DFT results

- Pd2Si (P-62m), freestanding NW (wire axis ∥ [0001], D = 0.45 nm), one 4-atom Pd2Si2 unit per period, alternative magnetic configuration with atomic moments totaling 0.5 μB, the largest 0.14 μB: r²SCAN (remark: partly reconstructed from the ideal cut) relative energy per 4-atom cell (above its nonmagnetic state) 0.055 eV